Simulation summary

* reaction Ru(cymene)(chd)* → Ru(chd)* + cymene* on Ru(0001) precovered with 5.0 O per nm², 1.59 nm² cell, chd: 1,3-cyclohexadiene, cymene: p-cymene: harmonic transition-state theory on rev-vdW-DF2 (remark: this method missed its lab check on clean surfaces' barriers; DFT didn't follow the whole path; may be too fast, as any rise to the separated fragments isn't counted) log10 of the forward rate coefficient in s⁻¹ at 200 °C 2.5, log10 of the forward rate coefficient in s⁻¹ at 300 °C 4.1, log10 of the forward rate coefficient in s⁻¹ at 400 °C 5.2